DFT results

formula	symmetry	system	method	remark	result
tetragonal Ag1 C1 Cr1 Y2	P4/mmm, no. 123	substitutional indium impurity at the silver site (In_{Ag}), site fraction 1/6	r²SCAN+rVV10	-	density of states within about 0.4 eV of the Fermi energy 0.372 states/eV per atom; electron spin polarization in an energy window around EF -2.55 %; net spin magnetic moment per cell 15.38 Bohr magnetons; largest atomic spin magnetic moment 2.582 Bohr magnetons
hexagonal Al1 N1 Sc2	P6_3/mmc, no. 194	-	DFT (LDA)	-	density of states within about 0.4 eV of the Fermi energy 0.591 states/eV per atom
monoclinic Ag5 Al7	Pm, no. 6	-	DFT-HSE06	-	density of states within about 0.4 eV of the Fermi energy 0.217 states/eV per atom
monoclinic Ag5 Au1 Hg1 In1 Mg4	P2/m, no. 10	-	DFT-PBEsol	-	density of states within about 0.4 eV of the Fermi energy 0.240 states/eV per atom; ω_max(Γ) of the simulation cell 242.8 cm^-1; alloy formation enthalpy from the P2/m parent compounds Mg4Ag6InHg and Mg4Au6InHg -1.747 meV/atom
hexagonal Nb1 Rh6 Zr1	P6_3/mmc, no. 194	-	DFT-r2SCAN	-	density of states within about 0.4 eV of the Fermi energy 0.781 states/eV per atom
C15 TiCo2	-	substitutional iridium impurity at the cobalt site (Ir_{Co}), site fraction 1/16	DFT-HSE06	-	density of states within about 0.4 eV of the Fermi energy 0.889 states/eV per atom
hexagonal In1 Zn15	P-6m2, no. 187	substitutional gold impurity at the zinc site (Au_{Zn}) (site 3 of 5), site fraction 1/45	DFT-HSE06	-	density of states within about 0.4 eV of the Fermi energy 0.188 states/eV per atom
ZrRhAl5	P4/mmm	neutral Rh vacancy, 28-atom cell	OFR2	-	density of states within about 0.4 eV of the Fermi energy 0.337 states/eV per atom
Co2Ni3Cu2	I4mm	neutral Co vacancy (next to 4 Co and 8 Ni), 35-atom cell	DFT-r2SCAN	-	density of states within about 0.4 eV of the Fermi energy 0.812 states/eV per atom; electron spin polarization in an energy window around EF -63.78 %; net spin magnetic moment per cell 26.72 Bohr magnetons; largest atomic spin magnetic moment 2.047 Bohr magnetons
Pt12AgZn3	P4/mmm	-	r²SCAN+rVV10	-	density of states within about 0.4 eV of the Fermi energy 0.731 states/eV per atom
tetragonal Al1 Ga3 Pd4 Sr2	P-4m2, no. 115	neutral palladium on the gallium site (Pd_{Ga}) (4-fold site), 40 atoms per supercell	DFT-r2SCAN	-	density of states within about 0.4 eV of the Fermi energy 0.481 states/eV per atom
YScInAl	P4mm	-	r²SCAN+SOC	-	density of states within about 0.4 eV of the Fermi energy 0.562 states/eV per atom
orthorhombic Al5 Ba1 Pd2	Immm, no. 71	-	DFT-HSE06	-	density of states within about 0.4 eV of the Fermi energy 0.285 states/eV per atom
ScMnFeB2	I-4m2	neutral B vacancy, 25-atom cell	DFT-r2SCAN	-	density of states within about 0.4 eV of the Fermi energy 0.473 states/eV per atom; electron spin polarization in an energy window around EF 6.61 %; net spin magnetic moment per cell 18.04 Bohr magnetons; largest atomic spin magnetic moment 2.489 Bohr magnetons
tetragonal Ir1 N2 Sn1 Sr5	P4/mmm, no. 123	neutral nitrogen vacancy (V_{N}), 36 atoms per supercell	DFT-r2SCAN	not the ground state	density of states within about 0.4 eV of the Fermi energy 0.319 states/eV per atom; electron spin polarization in an energy window around EF -0.98 %; net spin magnetic moment per cell 7.946 Bohr magnetons; largest atomic spin magnetic moment 0.790 Bohr magnetons
monoclinic Al1 Cu1 Ga1 La1 Pt4	P2/m, no. 10	-	DFT-r2SCAN	-	density of states within about 0.4 eV of the Fermi energy 0.394 states/eV per atom; alloy formation enthalpy from the R-3m parent compounds LaPt4CuAl2 and LaPt4CuGa2 -0.973 meV/atom
rhombohedral Cl6 Ir1 Li2	R-3, no. 148	-	DFT-r2SCAN	-	density of states within about 0.4 eV of the Fermi energy 0.480 states/eV per atom; electron spin polarization in an energy window around EF -48.82 %; largest atomic spin magnetic moment 0.559 Bohr magnetons
tetragonal Hf4 Mo1 Pd3	P4/mmm, no. 123	-	DFT-PBEsol	-	density of states within about 0.4 eV of the Fermi energy 0.849 states/eV per atom
D019 MoIr3	-	substitutional strontium impurity at the molybdenum site (Sr_{Mo}), site fraction 1/6	DFT (LDA)	-	density of states within about 0.4 eV of the Fermi energy 0.561 states/eV per atom
Zr2TiIn	P4/mmm	neutral In vacancy, 32-atom cell	DFT-HSE06	-	density of states within about 0.4 eV of the Fermi energy 0.847 states/eV per atom
tetragonal Se1 V2	P4/nmm, no. 129	substitutional bromine impurity at the selenium site (Br_{Se}), site fraction 1/8	TM	-	density of states within about 0.4 eV of the Fermi energy 0.806 states/eV per atom
HfZrTi2Si8	Pm	neutral Si vacancy (site 6 of 8), 24-atom cell	DFT-PBEsol	-	density of states within about 0.4 eV of the Fermi energy 0.317 states/eV per atom
tetragonal B2 Mo3	P4/mbm, no. 127	substitutional yttrium impurity at the molybdenum site (Y_{Mo}) (12-fold site), 16.7% Y substitution	DFT-HSE06	-	density of states within about 0.4 eV of the Fermi energy 0.374 states/eV per atom
B11 TiAu	P4/nmm	Rh substituting for Au, 1 in 16	TM	-	density of states within about 0.4 eV of the Fermi energy 0.639 states/eV per atom